First-principles data

At the DFT-PBEsol level, TbYCuInC (Pmm2) (2:2 superlattice) shows a mean interatomic distance between terbium and its 2 nearest neighbouring atoms of 2.450 Å.